ordered Ba₀.₅Ca₀.₅Sn (space group Pmn2₁) was studied in DFT-r2SCAN, where its density equals 4.95 g/cm³, its energy above competing phases equals 41 meV/atom, its cohesive energy equals 3.42 eV/atom and its states at Fermi level equals 0.34 per eV per atom.